crystal; symmetry; method; mean atomic volume [Å3/atom]
rhombohedral ThPm3Rb3Se8; R-3m, No. 166; r²SCAN+rVV10; 33.9
hexagonal InTi4MgC2; P-6m2, No. 187; DFT-r2SCAN; 15.3
monoclinic RhY5; C2/m, No. 12; DFT-r2SCAN; 29.0
monoclinic In3ZnBa2; Cm, No. 8; DFT-r2SCAN; 31.0